Computed values

Compound	Symmetry	System	Functional	Theoretical smallest direct gap [eV]
lanthanum hafnium oxide	#12	fixed La2Ti2O7 cell	HSE	5.410
KNa2YCl6	#146	-	HSE	6.960
YAgS2	#113	-	GW (G0W0@r2SCAN)	2.302
MgLuAlO4	#74	[010] axis strained uniaxially by +1%	r2SCAN50	8.380